compound & space group & functional & result \\
\hline
Ba3AsN & P63/mmc & r2SCAN+rVV10 & energy separation between the two highest valence bands 0.14 eV \\
Ge3Hf5P & P6_3/mcm & r²SCAN & density of states at the Fermi energy including spin-orbit interaction 0.36 per eV per atom \\
C2SeTi4 & Cmcm & r²SCAN & unscreened plasma energy of the conduction electrons 2.83 eV; lowest bare plasma energy over all polarisations 2.36 eV; first (lowest) plasmon energy 21.00 eV; solar absorptance α_s (opaque) 46 %; T_lum (film thickness 10 nm) 29 %; hyperbolic window width 0.00 eV \\
Au3Ca2Zn & Cm & r²SCAN & Ca-3d N(E_F) per eV per Ca atom 0.36; Au-5d N(E_F) per eV per Au atom 0.047; Zn-3d N(E_F) per eV per Zn atom 0.005 \\
tetragonal spinel manganese orthotitanate & - & r2SCAN+U & electron effective mass 3.90 m0 \\
S3SrU & Pnma & r²SCAN & net magnetization 0.40 μ_B/atom \\
Fe2Nb2Y & I4/mmm & r²SCAN & absorption cross section per unit volume of a small sphere in water from 400 to 700 nm 9.8 μm²/μm³; absorption cross section per unit volume of a small sphere in water from 700 to 1350 nm 4.2 μm²/μm³ \\
MgNiO8P2Sr & P-1 & r2SCAN+U & elastic constant C45 -0.5 GPa; elastic constant C46 -0.3 GPa; elastic constant C56 7.4 GPa \\
B2Pd8Sb & C2/m & r²SCAN & L* (CIELAB colour) 80; CIELAB a* (+ red, − green) 1; CIELAB b* 6; CIE 1976 a,b chroma 6 \\
Mn3PdAl4 & Pmmm & r²SCAN & ⟨q_Bader⟩(Mn) -0.50 e; ⟨q_Bader⟩(Pd) -2.08 e; ⟨q_Bader⟩(Al) 0.90 e \\
BaLiO5Pu & C2/c & r2SCAN+U & Pu spin moment magnitude (with SOC) 1.04 Bohr magnetons \\
La2TeS2 & Immm & r2SCAN+rVV10 & enthalpy of formation -2.24 eV per atom \\
yttrium pentaborate & P2_1/c & r²SCAN & mean atoms-in-molecules (AIM) basin volume for Y 12.7 Å³; mean atoms-in-molecules (AIM) basin volume for B 1.3 Å³; mean atoms-in-molecules (AIM) basin volume for O 13.2 Å³ \\
Ba2CuSn4Zn3 & P-4m2 & r²SCAN & average interband ε₂ between 800 and 2500 nm 24 \\
Al2HfZr2 & P4/mbm & r²SCAN & atomic volume 20.2 A^3/atom \\
AlHfPd5 & P4/mmm & r²SCAN & ⟨q_Bader⟩(Hf) 1.85 e; ⟨q_Bader⟩(Pd) -0.76 e; ⟨q_Bader⟩(Al) 1.97 e \\